Compound & Symmetry & System & Functional & Result \\
\hline
ordered SrZr0.5Hf0.5O3 & P21/c & - & SevenNet-0 (machine-learned potential) & isotropic shear modulus μ (Hill approximation) 83.48 GPa; Young's modulus E in the Hill approximation 212.1 GPa; Poisson's ratio (Voigt–Reuss–Hill average) 0.270; longitudinal acoustic velocity (polycrystalline average) 6.451 km s⁻¹; isotropic aggregate V_S 3.621 km s⁻¹; Debye temperature Θ_D from the average sound velocity 496.5 K \\
CaPt2AlSn & P4/nmm & +1% uniaxial strain along [110] & CHGNet 0.3.0 (machine-learned potential) & atomic volume 20.7 Å³ per atom \\
ordered Sn0.375Ge0.25Si0.375 & P3m1 & - & MACE-MPA-0 (machine-learned potential) & isotropic shear modulus μ (Hill approximation) 25.22 GPa; Young's modulus E in the Hill approximation 66.09 GPa; stiffness matrix element C11 82.00 GPa; stiffness matrix element C12 38.29 GPa; stiffness matrix element C13 42.26 GPa; stiffness matrix element C33 123.8 GPa \\
Y2S3 (diyttrium trisulfide) & P21/m & on the lattice of Bi2S3 & MACE-MPA-0 (machine-learned potential) & isotropic shear modulus μ (Hill approximation) 16.91 GPa; Young's modulus E in the Hill approximation 37.82 GPa; Poisson's ratio (Voigt–Reuss–Hill average) 0.118; longitudinal acoustic velocity (polycrystalline average) 3.600 km s⁻¹; isotropic aggregate V_S 2.369 km s⁻¹; Debye temperature Θ_D from the average sound velocity 248.0 K \\